DFT results

Crystal; Space group; Method; Result
fluorite-type BaBr2; Fm-3m; r²SCAN+U, at the excited state's structure; depth of the Eu²⁺ 5d level below the conduction band minimum 1.12 eV
GaP, doped with 10^19 cm⁻³ Be, grown at 1000 °C with anion share 0.58; -; VASP (PBEsol); "log₁₀ of the hole density in cm⁻³ 19.00; acceptor level above the valence band maximum 0.0392 eV; chemical potential excess over saturation -0.682 eV"
HgCa2Br6; Pnnm; rev-vdW-DF2; crystallographic density Dx 4.44 g/cm3
Ge2As2S; Cc; r²SCAN+rVV10; "crystallographic density Dx 4.65 g/cm3; energy relative to the most stable decomposition products 54 meV/atom; cohesion energy 3.58 eV per atom"